First-principles data

I<sub>6</sub>Mg<sub>2</sub>Mn (P-31m) | r²SCAN+rVV10 (remark: doubtful) | hole mass (harmonic mean over directions) 1.111 m_e
Mg<sub>2</sub>N<sub>3</sub>Ta (C2/c) | HLE17 | mean electron effective mass 0.76 m_e
Au<sub>3</sub>In<sub>3</sub>Sn<sub>2</sub> (Pmm2), (110) surface, slab thickness = 9.5 Å | WC | calculated band gap 0.00 eV
FeO<sub>2</sub>Pt, (11-20)-oriented film, with a thickness of about 8 Å, orientation given in the ordered crystal's own axes | BEEF-vdW | net magnetic moment 0.43 μB/atom
AgInSeTe (R3m), substitutional As on the Te site, 1 in every 7 substituted | r²SCAN+SOC (remark: doubtful: it includes the strain energy of another functional's geometry) | substitution energy 0.70 eV
LuN<sub>2</sub>Y (P-3m1) | r2SCAN meta-GGA | formation energy -2.06 eV/atom
InPd<sub>2</sub>Zr (P4/mmm), (110) surface, slab thickness = 4.8 Å | LDA (VWN) (remark: doubtful: it includes the strain energy of another functional's geometry) | surface energy 1.28 J/m2
Pt<sub>3</sub>U (P6<sub>3</sub>/mmc), (0001) surface, slab thickness = 9.9 Å | DFT-LDA | net magnetic moment 0.33 μB/atom
CoCuSn<sub>4</sub> (P4/mmm), (101) surface, slab thickness = 3.6 Å | r2SCAN meta-GGA | net magnetic moment 0.36 μB/atom
CrSe<sub>8</sub>V<sub>3</sub> (R-3m), nanosheet, 1L | vdW-DF-C09 | net magnetic moment 0.39 μB/atom
Sb2Se2Te (R-3m), S substituting for Se, 1 in 14 | r²SCAN+D3(BJ) | substitution energy 0.01 eV
L12 InNi<sub>3</sub>, substitutional Sb on the In site, 1 in every 8 substituted | optB86b-vdW (remark: doubtful: it includes the strain energy of another functional's geometry) | substitution energy -0.57 eV
CoMoNbTi (Imm2) | HSE06 hybrid DFT | calculated band gap 0.00 eV
CuGa<sub>2</sub>LaMg (I-4m2), substitutional Au on the Mg site, 1 in every 5 substituted | HSE06 hybrid DFT | density of states within about 0.4 eV of the Fermi level 0.381 states/eV per atom
Co<sub>5</sub>PdPt<sub>2</sub> (I4/mmm), substitutional Ru on the Co site (next to 6 Co, 2 Pd and 4 Pt), 1 in every 20 substituted | r2SCAN meta-GGA (remark: doubtful: the cells may differ in a second way, such as a distortion that only some of them made, so their differences needn't come from the stated change) | net spin moment of the cell 44.17 μB
CoCuSe<sub>4</sub>Ti (Imma) | PET-OMat-S (machine-learned potential) | elastic Debye temperature 267.7 K
AlRh<sub>2</sub>Ta (I4/mmm), (100) surface, slab thickness = 10.1 Å | mBEEF | calculated band gap 0.00 eV
L12 CrPt3 (Pm-3m), (111) surface, 4.5 Å film | r2SCAN meta-GGA (remark: doubtful) | work function 5.16 eV
CuInSc (P6<sub>3</sub>/mmc), (11-20) surface, slab thickness = 6.7 Å | DFT-LDA | work function 4.45 eV
SrCaTi2O6 (I-42m), neutral O vacancy (site 2 of 2), 40-atom cell | DFT (PBEsol) (remark: doubtful: the moment doesn't fit the electron count, so bands are partly filled on this k-mesh) | calculated widest gap near the Fermi level 2.445 eV | calculated gap between filled and empty levels 0.000 eV
GeNi<sub>8</sub> (I4/mmm) | DFT (PBEsol) | density of states within about 0.4 eV of the Fermi level 1.435 states/eV per atom | spin polarisation near the Fermi level -30.92 % | largest spin moment on one atom 0.348 μB
nickel germanate (Ni<sub>2</sub>GeO<sub>4</sub>) (Fd-3m) | PBEsol+DMFT | largest lasting moment of a d shell in the paramagnet 1.871 μB | largest instantaneous moment of a d shell 1.906 μB
Ag<sub>4</sub>CuZn<sub>5</sub> (P4/mmm), (110) surface, slab thickness = 8.3 Å | HSE06 hybrid DFT | calculated band gap 0.00 eV
O<sub>6</sub>SnTa<sub>2</sub> (C2/m), (010) surface, slab thickness = 7.7 Å | HSE06 hybrid DFT | mean distance to the nearest neighbour 1.892 Å | distance between the film's outermost nuclei 5.928 Å | shortest distance between two atoms 1.828 Å